Computed values

1. cubic MgZrIrCo [No. 216], Pt-on-Co substitution (Pt<sub>Co</sub>), 1 in 8: HSE06 hybrid DFT near-Fermi-level density of states (DOS, window half-width ≈ 0.4 eV) 0.355 states/eV per atom, spin polarization near E<sub>F</sub> -0.42 %, maximum atom-resolved spin moment 1.641 μB